FeMn2LiO6 (R3, rhombohedral) by r²SCAN+U → enthalpy of formation -1.86 eV atom⁻¹
Ge2SeS (R3m) by optB86b-vdW → enthalpy of formation -0.27 eV atom⁻¹